First-principles data

an O vacancy in a stack of orthorhombic Hf0.5Zr0.5O2 between TiN(111) electrodes (distance to the outermost electrode plane 1.4 Å, interface 2, neighbours: 2 Hf, 3 Ti, sheet density 6.3×10¹³ cm⁻²) was studied in r2SCAN meta-GGA (remark: one site in one model), where its number of electrons the electrode gains from the defect, from Bader analysis equals 0.71 and its shortest interatomic distance across the vacancy (Hf–Ti) equals 3.02 Å.
Within r2SCAN+rVV10 on rev-vdW-DF2 geometries, an ordered monolayer of the amine C10H6F17N (R-NH2 → RNH2*, R = 1H,1H,2H,2H-perfluorodecyl) on HfO$_{2}$(001) (monoclinic, clean surface) (areal density 2.53 nm⁻², 2-molecule supercell) (remark: not checked against measurements; includes a rearrangement of the surface) is found to have an energy of reaction per attached molecule starting from the unfunctionalised substrate and the gas (negative if downhill) of -2.71 eV.
A freestanding nanowire (growth direction [2$\bar{1}$$\bar{1}$0], diameter 0.44 nm) of Ru (space group P6$_{3}$/mmc) (3 atoms/cell) was studied in RPBE on rescaled r2SCAN geometries (remark: this method missed its lab check on elements' work functions), where its WF equals 4.15 eV.
The etch step (*O)3SiF + HF(g) + H2O(g) → (*O)2SiF2 + *OH + H2O(g) (HF breaking the Si-O back bond, with H2O as the proton's relay) on α-cristobalite SiO2(101) with 4.9 F per nm² (1.63 nm² cell) was studied in transition-state theory on rev-vdW-DF2//r2SCAN+rVV10 (remark: r2SCAN+rVV10 missed its lab check on barriers; a lower path may exist), where its log10 of the elementary-step rate constant in s⁻¹ from the adsorbed state at T = 25 °C equals -3.9, its log10 of the elementary-step rate constant in s⁻¹ from the adsorbed state at T = 250 °C equals 2.4 and its log10 of the elementary-step rate constant in s⁻¹ from the adsorbed state at T = 600 °C equals 5.7.
Within LAK on r2SCAN geometries, a Zn atom (bonded to 4 O at 1.96 to 2.01 Å) in underdense amorphous InGaZnO$_{4}$ of density 5.24 g/cm³ (pristine, quenched model 8) (remark: such values missed their lab check; a learned potential made the glass) is found to have a zinc-67 quadrupolar coupling C_Q of 23.4 MHz.
An O atom (bonded to 1 In, 2 Ga and 1 Zn at 1.89 to 2.56 Å) in amorphous In-Ga-Zn-O (In:Ga:Zn = 3:2:1) (pristine, quenched model 1) was studied in LAK on r2SCAN geometries (remark: such values missed their lab check; a learned potential made the glass), where its ¹⁷O quadrupolar coupling constant C_Q equals 4.34 MHz.
The Cl$_\text{O}$–V$_\text{O}$ complex in theta-Al$_{2}$O$_{3}$ (in the most stable geometry along its diffusion pathway) was studied in HSE06 hybrid DFT (remark: not checked against measurements), where its V$_{rel}$ (q = +3, E$_{F}$ = VBM) equals 11.3 Å3 and its charge-state +3 relaxation volume, Fermi level pinned to the conduction band edge equals 33.2 Å3.
Within transition-state theory on rev-vdW-DF2//r2SCAN+rVV10, the reaction [C5H7O2]* + MoO2Cl2 → Cl* + [C5H7O2]MoO2Cl* at a full inhibitor layer of acetylacetone (enol) (bound by Hacac → C5H7O2* + ½ H2; 3.3 per nm²) on clean (110) facet of Mo (1.54 nm² supercell, gas pressure 10 Pa) (remark: not checked against measurements; an unconfirmed saddle; the adsorbed precursor is ionized, so this holds only at about one per cell; the product can fall back, so it assumes a further step that takes 1 s; with estimated vibrations) is found to have a log10 of the net rate per site in s⁻¹ at 250 °C, for this reaction in the absence of competing ones of -12.4, a log10 of the net rate per site in s⁻¹ at 400 °C, for this reaction in the absence of competing ones of -12.8 and a log10 of the net rate per site in s⁻¹ at 550 °C, for this reaction in the absence of competing ones of -13.1.
A Si atom (bonded to 3 N at 1.76 to 1.82 Å; 1.6 Å from the defect's centre; 3.8 Å into the amorphous Si3N4 from the interface at the metal face (0001) of Al0.25Ga0.75N) at an N vacancy (charge -1; 3.4 Å into the amorphous Si3N4 from the interface at the metal face (0001) of Al0.25Ga0.75N) in a stack of Si3N4 on the polar faces of Al0.25Ga0.75N was studied in HSE06 ΔSCF (remark: atoms' shifts narrowly missed their lab check; one small model of the interface; the frozen core made Si's shifts 12% too large in test molecules), where its Si 2p chemical shift from the average binding energy in the bulk-like region of the amorphous Si$_{3}$N$_{4}$ in the absence of the defect equals -2.23 eV.
Hf$_{0.5}$Zr$_{0.5}$O$_{2}$:Sr (Pca2₁, 3.12% cation-site substitution, 1.56% of O sites vacant for charge balance) (stress-free, Zr$_{16}$Hf$_{15}$SrO$_{63}$ SQS supercell, one configuration) was studied in r2SCAN+rVV10, where its Sr effective coordination number equals 6.3, its mean bond length at Sr sites equals 2.440 Å, its Hf effective coordination number equals 6.7, its mean bond length at Hf sites equals 2.129 Å, its Zr effective coordination number equals 6.6 and its mean bond length at Zr sites equals 2.143 Å.
Within LAK on r2SCAN geometries, zinc-blende SiC (3C, F-43m) containing 4.5×10²⁰ Sb atoms/cm³ in place of 0.926% of the C atoms (periodic dopants in charge state q = 0, undoped lattice parameters from r2SCAN, w/o SOC) (remark: the same calculation in HSE06 missed its lab check) is found to have a Fermi energy measured from the top of the valence band of 2.118 eV, an electron optical effective mass of 0.335 m_0 and a bare plasma energy of 1.36 eV.
Al(EtCp)(CH3) adsorbed on Al/Co-terminated CoAl(110) was studied in RPBE//rev-vdW-DF2 (remark: the same calculation in rev-vdW-DF2 missed its lab check), where its formation energy (reference species: Al(s), CH$_{4}$(g), H$_{2}$(g)) equals 7.62 eV.
gaseous Al(iPr)Cl2 (name: dichloro(isopropyl)aluminium) was studied in binary-encounter-Bethe (BEB) theory on Hartree-Fock orbitals with an ωB97M-V threshold (remark: not checked against measurements), where its total electron-impact ionization cross section Q$_{ion}$(12 eV) equals 0.284 Å², its total electron-impact ionization cross section Q$_{ion}$(15 eV) equals 1.76 Å², its total electron-impact ionization cross section Q$_{ion}$(20 eV) equals 5.79 Å², its total electron-impact ionization cross section Q$_{ion}$(30 eV) equals 11.4 Å², its total electron-impact ionization cross section Q$_{ion}$(50 eV) equals 15.8 Å² and its total electron-impact ionization cross section Q$_{ion}$(70 eV) equals 16.7 Å².
pseudomorphic Au/Hf(0001) was studied in RPBE (remark: the same calculation in r2SCAN+rVV10 missed its lab check on wetting; the slab's magnetism may be an artefact), where its formation energy per atom of monolayer 1 relative to the unstrained bulk metal (negative = wetting) equals -1.10 eV, its energy change per atom on transferring metal from its unstrained bulk to monolayer 2 equals 0.05 eV, its energy change per atom on transferring metal from its unstrained bulk to monolayer 3 equals 0.19 eV, its γ(1 ML/substrate) − γ(bare substrate), with μ$_{metal}$ = E$_{bulk}$ equals -1.94 J/m2, its E$_{b}$(1 ML) = (E$_{slab}$ + N E$_{atom}$ − E$_{ML}$/slab)/N equals 3.55 eV and its ΔE$_{bury}$ per atom (first ML beneath one substrate layer) equals 0.74 eV.
the gas-phase dissociation tBuCl → tBu + Cl (parent molecule: tert-butyl chloride) was studied in r2SCAN-D4//ωB97X-D3(BJ) (remark: not checked against measurements), where its D_0 equals 3.38 eV.
Within BEEF-vdW on rescaled rev-vdW-DF2 geometries, substitutional S on one Al site 4.0 Å below the Al-terminated Al$_{3}$Ta(110) surface (remark: the same calculation in rev-vdW-DF2 missed its lab check on pure metals) is found to have a S-for-Al substitutional energy with μ(S) = E(H$_{2}$S, gas) − E(H$_{2}$, gas) and μ(Al) = E(solid Al) per atom of 1.62 eV.
Within LAK on r2SCAN geometries, an In atom (bonded to 6 O; 2.87 Å from the defect) at interstitial H (charge +1; as a hydroxyl; nearest metals In at 2.6 Å, In at 2.6 Å, In at 2.8 Å, In at 2.9 Å and In at 3.1 Å) in amorphous In-Ga-Zn oxide (In:Ga:Zn = 3:1:1) (remark: such values missed their lab check, which had only other elements; a learned potential made the glass) is found to have a ¹¹⁵In quadrupolar coupling constant C_Q of -284 MHz.
Within r2SCAN with a full core hole, an O atom (neighbours Zn at 1.91 Å (which has 4 O), Zn at 1.91 Å (4 O), Zn at 1.94 Å (4 O), Zn at 2.05 Å (5 O)) in amorphous oxide of In and Zn in the atomic ratio 1:3 (defect-free quenched configuration #4, spectral broadening 1 eV, measured ZnO peak used as the energy calibration standard) (remark: not checked against measurements; a learned potential made the glass) is found to have an absolute height of the 1st of 3 peaks in the oxygen K-edge absorption spectrum of 1.01 Mb, an O K-edge XANES peak height (absolute cross section, 2nd of 3 peaks) of 1.04 Mb and an O K-edge XANES peak cross-section (peak 3 of 3) of 0.47 Mb.
O-deficient site (V_O) with 2 H added, close to the a-HfO$_{2}$/a-InGaZn$_{4}$O$_{7}$ interface (depth in a-HfO$_{2}$ = 5.4 Å, relative to interface 1) was studied in HISS (remark: one site in one model; the defect moves or rebonds away from this site; a lower structure may be missing; not checked against measurements), where its binding energy of 2 H relative to free atoms (positive = bound), in charge state +2 before and after equals 4.34 eV.
The reaction 1/2 I2(g) → I(surface) on Ir(111) + 3.9 I/nm² (adsorbed on the bare surface) (surface unit cell of 0.76 nm²) was studied in rev-vdW-DF2//r2SCAN+rVV10 (remark: r2SCAN+rVV10 missed its lab check), where its average ΔE of reaction over the coverage range from zero to the present coverage equals -1.87 eV and its incremental reaction energy, averaged from 1.3 per nm² up to this coverage equals -1.82 eV.
A Ga atom (neighbours O at 1.82, 1.85 and 1.87 Å; H at 1.59 Å; nearest metal Zn at 3.03 Å; 1.59 Å from the defect) at an O vacancy holding one H (charge -1; as H on metal; the missing O was bonded to 1 In, 1 Ga and 2 Zn; nearest metals In at 1.9 Å, Ga at 1.9 Å, Zn at 2.4 Å, Zn at 2.4 Å and Zn at 3.4 Å) in amorphous In-Ga-Zn-O (In:Ga:Zn = 2:1:3) was studied in r2SCAN ΔSCF (remark: not checked against measurements; a learned potential made the glass; it may ionize in a larger cell; metals trap two of the electrons, and in HSE06 such forms are almost never as stable as charge +1; without the cell's charged background, about 0.2 eV higher per unit of positive charge), where its Ga 2p XPS binding energy shift vs. the mean over Ga atoms in the defect-free film equals 0.14 eV.
Within transition-state theory on r2SCAN+rVV10, (1-ethyl-1,4-cyclohexadiene)(ethylbenzene)ruthenium adsorbed on a full inhibitor layer of trimethoxy(propyl)silane (bound by Si(nPr)(OMe)3 → SiC5H13O2* + CH3O*; 1.7 per nm²) on TiN (100), bare (1.78 nm² supercell, gas pressure 10 Pa) (remark: not checked against measurements; its electronic state is in doubt; with estimated vibrations) is found to have a log10 θ$_{mol}$,eq (fractional, non-reactive) at 250 °C of -9.4.
Within r2SCAN-D4//ωB97X-D3(BJ), the gas-phase dissociative ionization e⁻ + HfCl(NMe2)3 → HfCl(NMe2)2⁺ + NMe2 + 2 e⁻ (remark: not checked against measurements) is found to have a thermochemical reaction threshold ΔE(0 K) of 9.95 eV.
Within HSE06 hybrid DFT, B on Te's site in rhombohedral Sb2Te3 (space group R-3m) (on the 6c site with 3 Sb neighbours at a mean 3.00 Å) (remark: this charge state isn't settled) is found to have a nearest-neighbor B-Te distance (charge state +1) of 2.27 Å and an off-centre displacement of the B atom at charge +1 of 2.10 Å.
Bi on Ga's site in beta-Ga2O3 (space group C2/m) (charge 0, on the Ga site with 6 O at 1.94 to 2.07 Å) was studied in r2SCAN meta-GGA, where its average Bader charge of 2 Ga atoms 3.3 Å from the defect center (higher-valued of 2 types at that distance) equals 2.00 e, its 2-atom average of the Ga net atomic charge (Bader) at 3.4 Å from the defect center equals 1.90 e, its 2-atom average of the O net atomic charge (Bader) at 3.5 Å from the defect center equals -1.30 e and its Bader charge on a single Ga atom at 4.5 Å from the defect centre equals 1.99 e.
An O atom (bonded to 3 In and 1 Zn; 3.74 Å from the defect) at an O vacancy holding two H (charge +2; as one H on metal and a hydroxyl; the missing O was bonded to 2 In and 2 Zn; nearest metals In at 2.0 Å, Zn at 2.1 Å, In at 2.7 Å, Zn at 3.3 Å and Zn at 3.4 Å) in amorphous oxide of In and Zn in the atomic ratio 2:1 was studied in r2SCAN meta-GGA (remark: such values missed their lab check; a learned potential made the glass), where its ¹⁷O quadrupolar coupling constant C_Q equals 2.68 MHz and its asymmetry parameter of the nuclear quadrupole interaction equals 0.29.
single Cs atom on freestanding 1T-PtS$_{2}$ monolayer with one S vacancy in the top S layer (adsorbed from above, 47-atom sheet supercell) was studied in r2SCAN+rVV10, where its energy of the highest occupied state referenced to the atom-side vacuum level equals -4.40 eV and its lowest unoccupied molecular orbital (LUMO) energy with respect to the vacuum on the atom's side of the sheet equals -3.96 eV.
An O atom (bonded to 3 In and 1 Zn; 3.85 Å from the defect) at interstitial H (charge +1; as a hydroxyl; nearest metals Ga at 2.4 Å, In at 2.6 Å, In at 2.6 Å, In at 2.9 Å and Ga at 3.2 Å) in amorphous In-Ga-Zn-O (In:Ga:Zn = 4:1:1) was studied in HSE06 on r2SCAN geometries (remark: such values missed their lab check; a learned potential made the glass), where its ¹⁷O quadrupolar coupling constant C_Q equals -4.69 MHz.
Within B2GP-PLYP-D3(BJ)//ωB97X-D3(BJ), gaseous InEt(hmds) (name: (bis(trimethylsilyl)amido)(ethyl)indium) (remark: not checked against measurements) is found to have an ionization energy without geometry relaxation of 6.64 eV, a first adiabatic ionization energy of 5.56 eV, a VEA of 1.22 eV, an adiabatic EA of 1.88 eV and a vertical detachment energy of the anion of 2.24 eV.
Within HSE06 hybrid DFT, V_O near the interface of orthorhombic Hf$_{0.5}$Zr$_{0.5}$O$_{2}$ with its (100) face on amorphous SiO$_{2}$ (1.8 Å into the orthorhombic Hf$_{0.5}$Zr$_{0.5}$O$_{2}$ layer from interface 1, coordinated by 2 Hf plus 1 Zr) (remark: one site in one model; this method missed its lab check; includes rebonding) is found to have a ΔQ (0/-2) of 6.8 amu^½ Å.
Within ωB97M-V//ωB97X-D3(BJ), gaseous MoMe(CO)2 (name: dicarbonyl(methyl)molybdenum) is found to have a spin degeneracy of the electronic ground state of 2.
gaseous Si(NMe2)2(OEt)⁻ (singlet, anion of: bis(dimethylamido)(ethoxo)silicon) was studied in ωB97X-D3(BJ), where its ZPE correction equals 6.381 eV.